zincblende zinc sulphide in F4̄3m, Be interstitial, in the lowest form on its migration path / PBEsol (remark: not checked against measurements) / elastic dipole P at charge +2, Fermi level at the valence band maximum, with P_ij = P δ_ij (positive for expansion of the host) 8.4 eV
the aqueous equilibrium [Fe(H2O)6]³⁺ + C4H2O4²⁻ ⇌ [Fe(C4H2O4)(H2O)4]⁺ + 2 H2O, ligand, in any protonation state: maleate / ωB97M-V/SMD//B3LYP-D4 with no outer waters (remark: this method missed its lab check; the method's mean absolute error on like measurements is 9.3 log units) / binding constant expressed as log10 K at 25 °C 24.5 / ΔG°_rxn(25 °C) -139.6 kJ/mol